{"compound": "NH4ScAs2O7", "space_group": "P21/c", "method": "r²SCAN", "shortest N–H bond length [Å]": 1.02, "shortest As–O bond length [Å]": 1.64, "shortest Sc–O bond length [Å]": 2.03}